DFT results

r²SCAN+rVV10 gives polar orthorhombic (Pca21) ZrO2 with Gd on 6.25% of the cation sites and compensating vacancies on 1.56% of the O sites ((111) film at -2% biaxial strain, one quasi-random Zr30Gd2O63 cell, uniform polarization reversal with oxygen crossing the cation planes, through Pbcm) (remark: this method missed its lab check; the polar phase is strongly distorted; real films switch at far lower fields) an E_c (intrinsic, max. path slope, forward) of 12.9 MV/cm and an E_c (intrinsic, max. path slope, backward) of 12.5 MV/cm.
r²SCAN+rVV10 predicts that yttrium-doped Hf0.5Zr0.5O2 in the polar Pca2_1 phase, Y on 6.25% of cation sites with compensating V_O on 1.56% of O sites ((111) epitaxial film, biaxial strain of +1%, alloy modelled by one Hf15Zr15Y2O63 SQS, spatially uniform switching by oxygen transit through the metal planes, via Pbcm) (remark: this method missed its lab check; real films switch at far lower fields) has an E_c (intrinsic, max. path slope, forward) of 18.5 MV/cm and an E_c (intrinsic, max. path slope, backward) of 17.1 MV/cm.